DFT-r2SCAN run on MgTa4H6 (P-1) finished: ΔH_f = -0.20 eV atom⁻¹